DFT results

* the gas-phase reaction MoH2Cp2 + Si(O)(OSiH3)2 → MoH(OSiH(OSiH3)2)Cp2, second reactant: a molecular model of a silanone, which is an Si=O; surface modeled: silica: ωB97X-D3(BJ) Mo–H distance in the product (broken bond) 4.52 angstrom, Mayer bond index for the cleaved Mo-H bond in the product 0.00, interatomic distance R(Mo-O) of the newly created bond in the product 2.08 angstrom, Mayer bond order of the new Mo-O bond in the product 0.61, interatomic distance R(Si-H) of the newly created bond in the product 1.48 angstrom, Mayer bond order of the new Si-H bond in the product 0.97
* otherwise hydrogen-covered 4H-SiC(0001), reaction SiH3* → SiH2* + H* (decomposition of an adsorbed fragment; the group's H moves to a surface Si atom that is two bonds from its site) at two neighbouring top atoms (Si-SiH3 and bare Si), surface supercell of 0.98 nm²: HSE06-D3(BJ)//r2SCAN+rVV10 with a CCSD(T) cluster correction (remark: r2SCAN+rVV10 missed its lab check on barriers) barrier height 0.55 eV, backward reaction barrier 0.76 eV